DFT results

Compound, Symmetry, System, Theory, Remark, Result
S3SeSn4, "Pm, #6", conduction electrons, HSE06 + spin-orbit coupling, -, 600 K Seebeck coefficient when doped to 1e+18 carriers per cubic centimeter -485 uV/K; 600 K Seebeck coefficient when doped to 1e+19 carriers per cubic centimeter -292 uV/K; 600 K Seebeck coefficient when doped to 1e+20 carriers per cubic centimeter -138 uV/K; 600 K Seebeck coefficient when doped to 1e+21 carriers per cubic centimeter -78 uV/K
BaOSb2Sr3, "I4mm, #107", at a temperature of 600 K, r²SCAN+rVV10, -, cubic force at classical thermal amplitudes (% of harmonic) 24; Γ_4ph as a percentage of Γ_total for heat-carrying phonons 15; coherences' conductivity κC as a percentage of total lattice thermal conductivity 10
CeKS4Si, "P21, #4", -, r²SCAN+rVV10 and HSE06, -, static relative permittivity 10
AsCu2P3Si2, "C2, #5", at a temperature of 600 K, r2SCAN, "metallic, and in good metals electrons carry most of the heat; the lattice part leaves out scattering by electrons, so may be too high", lattice thermal conductivity κL of an individual 100 nm crystallite along the a axis 3.4 W/(m·K); κL ∥ b (within one 100 nm grain) 2.4 W/(m·K); intragranular κ_lat along the c axis (grain size 100 nm) 3.4 W/(m·K)
Na2MgSiO4, Pna21, -, r2SCAN, -, phonon free energy at 50 K 75 meV/atom; phonon free energy at 100 K 74 meV/atom; phonon free energy at 200 K 65 meV/atom; phonon free energy at 298 K 50 meV/atom; phonon free energy at 600 K -33 meV/atom; phonon free energy at 1000 K -196 meV/atom
BaCuP, "P-6m2, #187", -, r2SCAN, -, computed bandgap energy 0.1 eV
HoCrO4 (holmium chromate), "I4122, #98", -, r²SCAN+U, -, highest lattice vibrational frequency 947 1/cm; first moment of the normalized phonon density of states 373 1/cm; Debye temperature from the mean phonon frequency 716 K; maximum phonon gap width Δω_max 268 1/cm; ZPVE 69.4 meV/atom; mass-specific isochoric heat capacity at 298 K 0.400 kJ/(kg K)
Al4O8Ti, "C2/m, #12", -, r2SCAN, -, wavenumber ν̃ of the most intense IR line 590 1/cm; intensity of the strongest IR band 2305 km/mol; total integrated IR intensity 13136 km/mol; highest LO frequency of the IR-active modes 928 1/cm